DFT results

harmonic transition-state theory on rev-vdW-DF2 run on reaction Al(C2H5)* → Al* + C2H5* on Al-terminated Al3Ti(110) precovered with 10.7 C per nm², simulation cell of 1.4 nm² in the surface plane (remark: this method missed its lab check on clean surfaces' barriers; the surface itself rearranges; the layer rearranges into a lower form than its reference; the layer has a lower arrangement that the search missed; may include a further rebuilding of the surface) finished: log10 of the backward rate constant in site⁻¹ s⁻¹ at 300 °C and unit coverages = 4.3
harmonic transition-state theory on rev-vdW-DF2 run on reaction Ni(tmeda)Cl* + Al(CH3)2Cl2* → Ni(tmeda)(CH3)Cl* + Al(CH3)Cl2* on Al-terminated NiAl(100), tmeda: tetramethylethylenediamine (remark: this method missed its lab check on barriers; a bond is so stretched that an adsorbate may be little more than its pieces) finished: log10 of the backward rate constant in site⁻¹ s⁻¹ at 300 °C and unit coverages = -0.8
harmonic transition-state theory on rev-vdW-DF2 run on dissociation of Al(CH₃)₃* into Al(CH₃)₂* and CH₃* on the Al/Sc-terminated Al₃Sc(111) surface precovered with 10.3 Sc atoms per nm², simulation cell of 1.16 nm² in the surface plane (remark: this method missed its lab check on clean surfaces' barriers; the barrier may be too high, as the path starts above the reactants' lowest state) finished: log10 of the backward rate constant in site⁻¹ s⁻¹ at 300 °C and unit coverages = 6.8
harmonic transition-state theory on optB88-vdW//rev-vdW-DF2 run on reaction Si2H6* → 2 SiH3* on Si-terminated IrSi(011) (axes b < a < c) precovered with 4.4 PF3 per nm², simulation cell of 1.57 nm² in the surface plane (remark: the same calculation in rev-vdW-DF2 missed its lab check on clean surfaces' barriers; an adsorbed state may be short-lived; only an estimate, as no saddle converged; further bonds break past the saddle) finished: log10 of the backward rate constant in site⁻¹ s⁻¹ at 300 °C and unit coverages = -3.9